{"compound": "KTaB2O6", "space_group": "Pna21", "method": "r²SCAN+rVV10", "computed least direct gap [eV]": 4.54}
{"compound": "ordered SnSe0.5S1.5", "space_group": "No. 166", "method": "HSE06 hybrid DFT", "computed least direct gap [eV]": 1.62}
{"compound": "Ba2(NO2)(OH)3", "space_group": "No. 38", "method": "HSE06+D3", "computed least direct gap [eV]": 4.49, "density [g/cm³]": 4.08, "energy above competing phases [meV/atom]": 34}
{"compound": "NiSe6Br2", "space_group": "No. 2", "method": "HSE06 hybrid DFT", "computed least direct gap [eV]": 1.78}
{"compound": "KBr2Cl", "space_group": "C2/m", "method": "r²SCAN+rVV10", "computed least direct gap [eV]": 2.03}
{"compound": "silver iodide", "space_group": "No. 63", "method": "HSE06 hybrid DFT", "computed least direct gap [eV]": 1.97, "measured": "AgI (wurtzite, P63mc): band gap = 2.8 eV (300 K)"}
{"compound": "Cs3Ir2Br9", "space_group": "No. 194", "method": "HSE06 hybrid DFT", "computed least direct gap [eV]": 2.84, "computed band gap with spin-orbit coupling [eV]": 2.61}
{"compound": "Ga4Si3O8", "space_group": "No. 2", "method": "HSE06 hybrid DFT", "computed least direct gap [eV]": 1.70}